PET-OMat-S (machine-learned potential) predicts that Hf6InGaN (F-43m, cubic) has a formation energy of -0.5 eV atom⁻¹.
vdW-DF-C09 predicts that MnSi (P213) (on the lattice of WSi) has a magnetization M of 1.0 Bohr magnetons per atom. In the lab, unstrained MnSi (phase not stated) shows a saturation moment per atom of 0.2 μB (spontaneous moment).